Simulation summary

crystal, case, theory, remark, ε(+1/0) relative to the valence band maximum of bixbyite In₂O₃ [eV]
Fe substituting for In close to the interface between amorphous Al₂O₃ and bixbyite In₂O₃(001), 3.7 Å into the bixbyite In2O3 from interface 1, HISS, one site in one model; the same calculation in HSE06 missed its lab check, 0.59